Calculated properties

DFT-LDA gives P substituting for Se (site 2 of 2) in gamma-GaSe (space group R3m) (1 in 14) (remark: doubtful: it includes the strain energy of another functional's geometry) a substitution energy E_sub of 1.31 eV. GGA-PBEsol gives Pt_Rh in MoRh (space group R3̄m, no. 166) (biaxial ε_∥ = -1% in (0001) ({111} in cubic indices), 1/16 substitution) a substitution energy E_sub of -0.28 eV. r²SCAN predicts that N_O (site 1 of 2) in Cs₃TaO₈ (space group I4̄2m, no. 121) (1 out of 16) has a substitution energy E_sub of 2.60 eV. GGA-PBEsol predicts that Si substituting for Ga in CuPt-ordered GaAlAs2 (space group R3m) (1 in 7) has a substitution energy E_sub of 1.38 eV.